SevenNet-l3i5 (machine-learned potential) run on Hg5Se2Te3 in No. 160, +1.5% uniaxial strain along [1-100] (remark: without LO-TO splitting) finished: top optical phonon = 156 cm⁻¹
r2SCAN+rVV10 run on SnGeSSe in R3m finished: computed band gap = 0.38 eV